{"compound": "the reaction SiHCl3* → SiHCl2* + Cl* on Ni-terminated δ-Ni2Si(100) (axes b < a < c) precovered with 2.9 PF3 per nm²", "system": "1.05 nm² cell", "method": "RPBE//rev-vdW-DF2", "remark": "the layer rearranges into a higher form than its reference, and a lower one may exist", "reverse activation barrier from the separately adsorbed products [eV]": 1.12, "E_a,app (from the gas-phase reactant) [eV]": 0.69, "transition-state energy relative to that on the clean surface, both referenced to the gas phase [eV]": 1.01}
{"compound": "the reaction SiH4* → SiH3* + H* on Si-terminated Mo3Si(110) precovered with 17.7 F per nm²", "system": "1.35 nm² cell", "method": "RPBE//rev-vdW-DF2", "remark": "the surface itself rearranges; the layer rearranges into a higher form than its reference, and a lower one may exist; the barrier may be too high, as the path starts above the reactants' lowest state", "reverse activation barrier from the separately adsorbed products [eV]": 0.81}
{"compound": "Ir(CH2CHCH2)3* → Ir(CH2CHCH2)2(CH2CCH2)* + H* on Ir(111) already carrying 5.0 × 10¹⁴ CH3C/cm²", "system": "1.61 nm² surface supercell", "method": "RPBE//rev-vdW-DF2", "remark": "the barrier may be too low, as DFT didn't follow the whole path", "reverse activation barrier from the separately adsorbed products [eV]": 0.68}
{"compound": "reaction Al(CH3)3* → Al(CH3)2* + CH3* on Al/Sc-terminated Al3Sc(111) precovered with 2.5 Me-amd per nm²", "system": "2.03 nm² cell, Me-amd: N,N'-dimethylacetamidinate", "method": "r²SCAN+rVV10//rev-vdW-DF2", "remark": "the same calculation in rev-vdW-DF2 missed its lab check on clean surfaces' barriers; the barrier may be too high, as the path starts above the reactants' lowest state; the surface itself rearranges; the layer rearranges into a higher form than its reference, and a lower one may exist", "reverse activation barrier from the separately adsorbed products [eV]": 1.20, "E_a,app (from the gas-phase reactant) [eV]": -0.29}
{"compound": "bond-breaking step N2O* → NO* + N* on chlorine-precovered molybdenum (110), 8.9 Cl nm⁻²", "system": "1.12 nm² surface supercell", "method": "RPBE//rev-vdW-DF2", "remark": "the layer rearranges into a higher form than its reference, and a lower one may exist", "reverse activation barrier from the separately adsorbed products [eV]": 1.58, "E_a,app (from the gas-phase reactant) [eV]": 0.72}
{"compound": "Si2H6(a) → SiH3SiH2(a) + H(a) on Si-terminated TaSi2(10-12) predosed to a coverage of 7.9 Br atoms/nm²", "system": "1.53 nm² surface supercell", "method": "optB88-vdW//rev-vdW-DF2", "remark": "the same calculation in rev-vdW-DF2 missed its lab check on clean surfaces' barriers; the surface itself rearranges; an adsorbed state may be short-lived; the layer has a lower arrangement that the search missed; the saddle has no imaginary mode on a rigid slab; the layer rearranges into a higher form than its reference, and a lower one may exist; may include a further rebuilding of the surface; DFT didn't follow the whole path", "reverse activation barrier from the separately adsorbed products [eV]": 0.49}
{"compound": "dissociation of adsorbed Si3H8 into SiH3SiH2SiH2* and H* on Si-terminated NbSi2(10-12) bearing 3.9 N(CH3)2 per nm²", "system": "1.53 nm² surface supercell", "method": "RPBE//rev-vdW-DF2", "remark": "the layer rearranges into a higher form than its reference, and a lower one may exist; an adsorbate has partly split; an adsorbed state may be short-lived; the surface itself rearranges", "reverse activation barrier from the separately adsorbed products [eV]": 0.48}
{"compound": "elementary step Si2H6* → 2 SiH3* on a CoSi(100) slab exposing both Co and Si and precovered with 3.4 CH2CHCH2/nm²", "system": "1.17 nm² surface supercell", "method": "rev-vdW-DF2", "remark": "this method missed its lab check on clean surfaces' barriers; the layer rearranges into a higher form than its reference, and a lower one may exist; only an estimate, as no saddle converged", "reverse activation barrier from the separately adsorbed products [eV]": 1.03, "E_a,app (from the gas-phase reactant) [eV]": -0.74, "transition-state energy relative to that on the clean surface, both referenced to the gas phase [eV]": 1.00}
{"compound": "the reaction SiH4* + F* → SiH3* + HF* on Si-terminated PtSi(011) (axes b < a < c) precovered with 5.1 F per nm²", "system": "1.58 nm² cell", "method": "rev-vdW-DF2", "remark": "this method missed its lab check on clean surfaces' barriers; the barrier may be too high, as the path starts above the reactants' lowest state", "reverse activation barrier from the separately adsorbed products [eV]": 1.48, "transition-state energy relative to that on the clean surface, both referenced to the gas phase [eV]": 1.02}
{"compound": "the reaction SiH2I2* → SiHI2* + H* on Ni/Si-terminated NiSi(111) precovered with 8.6 CO per nm²", "system": "1.16 nm² cell", "method": "RPBE//rev-vdW-DF2", "remark": "the surface itself rearranges; the layer rearranges into a higher form than its reference, and a lower one may exist; the barrier may be too low, as DFT didn't follow the whole path", "reverse activation barrier from the separately adsorbed products [eV]": 1.85, "E_a,app (from the gas-phase reactant) [eV]": 3.25}
{"compound": "reaction cyclo[C(CHCH2)CHCHCHCH]* → cyclo[C(CCH2)CHCHCHCH]* + H* on Ru/Si-terminated CsCl-type RuSi(110) precovered with 14.4 Si per nm²", "system": "0.97 nm² surface supercell", "method": "r²SCAN+rVV10//rev-vdW-DF2", "remark": "the same calculation in rev-vdW-DF2 missed its lab check on clean surfaces' barriers; the surface itself rearranges; the barrier may be too high, as the path starts above the reactants' lowest state; the layer rearranges into a higher form than its reference, and a lower one may exist", "reverse activation barrier from the separately adsorbed products [eV]": 1.41}
{"compound": "WOCl4(ads) → WCl4(ads) + O(ads) on tetragonal WSi2(112) (Si termination, Si precoverage 14.5 nm⁻²)", "system": "1.24 nm² surface supercell", "method": "rev-vdW-DF2", "remark": "this method missed its lab check on clean surfaces' barriers; the surface itself rearranges; an adsorbed state may be short-lived; the layer rearranges into a lower form than its reference; the barrier may be too high, as the path starts above the reactants' lowest state; the saddle has no imaginary mode on a rigid slab; the search may have missed a lower arrangement of the layer; further bonds break past the saddle", "reverse activation barrier from the separately adsorbed products [eV]": 1.67}
{"compound": "reaction AlH(CH3)2* → Al(CH3)2* + H* on Al-terminated γ-TiAl(110) precovered with 8.8 Cl per nm²", "system": "1.37 nm² surface supercell", "method": "optB88-vdW//rev-vdW-DF2", "remark": "the same calculation in rev-vdW-DF2 missed its lab check on clean surfaces' barriers; the surface itself rearranges; the layer rearranges into a lower form than its reference; an adsorbed state may be short-lived; the layer has a lower arrangement that the search missed; counts from the reactant's rearranged layer; the top may be too high, as its layer is in a higher form than the reactant's; the search may have missed a lower arrangement of the layer; may include a further rebuilding of the surface; the layer is metastable", "reverse activation barrier from the separately adsorbed products [eV]": 0.71}
{"compound": "Co(CO)3(ads) → Co(CO)2(ads) + CO(ads) on CoSi2(111) (Si termination, Co precoverage 2.7 nm⁻²)", "system": "1.12 nm² surface supercell", "method": "RPBE//rev-vdW-DF2", "remark": "the program warned about an electronic state", "reverse activation barrier from the separately adsorbed products [eV]": 0.41}
{"compound": "the reaction Si2H6* → 2 SiH3* on Si-terminated tetragonal MoSi2(112) precovered with 4.0 N(CH3)2 per nm²", "system": "1.24 nm² cell", "method": "optB88-vdW//rev-vdW-DF2", "remark": "the same calculation in rev-vdW-DF2 missed its lab check on clean surfaces' barriers; an adsorbed state may be short-lived; the barrier may be too high, as the path starts above the reactants' lowest state", "reverse activation barrier from the separately adsorbed products [eV]": 1.89}
{"compound": "the reaction HCOOH* → CHOH* + O* on Ru(0001) precovered with 1.9 chd per nm²", "system": "1.59 nm² cell, chd: 1,3-cyclohexadiene", "method": "rev-vdW-DF2", "remark": "this method missed its lab check on clean surfaces' barriers; an adsorbed state may be short-lived", "reverse activation barrier from the separately adsorbed products [eV]": 1.35}